Simulation summary

Q: What does DD-PBE0 on HSE06 geometries give for a defect pair of O on the N site and Sc on the Al site in wurtzite AlN (space group No. 186) (charge 0, spin 1/2, about C1 symmetry, nucleus: N with 4 Al at 1.87 to 1.90 Å, 3.57 Å from the atom with the most spin)?
A: The isotropic ¹⁴N hyperfine coupling a is 32.6 MHz, the axial ¹⁴N hyperfine coupling b (A∥ = a + 2b) is 2.25 MHz and the net spin on the atom (in its Voronoi cell) is 0.060 electrons.